First-principles data

[r²SCAN] TiPdCuGa (F-43m, No. 216): lowest ω_opt(Γ) (< 0 if imaginary) = 118.3 cm^-1
[GGA-PBEsol] CV2 (P-3m1, No. 164) (remark: doubtful): average band velocity magnitude at EF = 2.107 10⁵ m/s
[HSE12s] Na3EuBi2S6 (C2/m, No. 12): largest local spin magnetic moment μ_spin = 5.938 μ_B
[r2SCAN0] CsKNa2Se2 (P4mm, No. 99), on the lattice of CsKNa2S2: calculated band-gap energy = 4.23 eV
[r²SCAN] GaAlAs2 (R-3m, No. 166) (remark: without LO-TO splitting): highest-frequency Γ mode without LO–TO splitting = 234 cm^-1
[HSE] ZrTiPt (P4/nmm, No. 129): lowest ω_opt(Γ) (< 0 if imaginary) = 78.21 cm^-1
[MACE-MPA-0 (machine-learned potential)] dhcp palladium, +1.6% uniaxial strain along [11-20], other dimensions held (remark: without LO-TO splitting): highest-frequency Γ mode without LO–TO splitting = 194 cm^-1
[HSE] CaCo3SnGe (P-6m2, No. 187): calculated band-gap energy = 0.00 eV
[r2SCAN+rVV10] K2MgGeSe4 (I-42m, No. 121): mean atomic volume = 26.4 Å³ per atom
[GFN1-xTB (tight binding)] Cu3AgCl4 (I-42m, No. 121), -1.6% biaxial strain in the (001) plane: lowest ω_opt(Γ) (< 0 if imaginary) = 54.75 cm^-1
[HSE03] AuMgBi (F-43m, No. 216), at 3 GPa: lowest ω_opt(Γ) (< 0 if imaginary) = 113.7 cm^-1
[GW (G₀W₀@PBEsol)] digold sulfide (Au2S) (Pn-3m, No. 224): calculated min. direct gap = 2.841 eV